Calculated properties

Compound  Space group  Functional  Heat of formation [eV atom⁻¹]  expt.
GaNi$_{2}$Tb$_{6}$  Immm, #71  DFT-r2SCAN  -0.4  -
chalcopyrite-type SnZnP$_{2}$  -  DFT-HSE06  -0.3  formation enthalpy = -86.6 kJ/mol
B4 Ni3 O10 Zn1  P1, no. 1  r²SCAN+U  -2.1  -
InRh$_{3}$Ca$_{2}$  R-3m, #166  DFT-r2SCAN  -0.5  -
IrPrBr  P-3m1, #164  r²SCAN+D4  -1.4  -
Pt$_{4}$Tm$_{3}$  R-3, #148  DFT-r2SCAN  -1.4  -
Ca$_{8}$P$_{5}$Se  I-4, #82  r²SCAN+rVV10  -1.5  -
LaSiO  P4/nmm, #129  DFT-r2SCAN  -2.0  -
Sc$_{5}$O$_{2}$  C2/c, #15  DFT-r2SCAN  -1.8  -
BiAuCa  P6$_{3}$mc, #186  r²SCAN+rVV10  -0.8  -
β-Sn$_{2}$P$_{2}$O$_{7}$  -  DFT-r2SCAN  -2.1  -
NbCoLaCaO$_{6}$  Pc, #7  r²SCAN+U  -3.0  -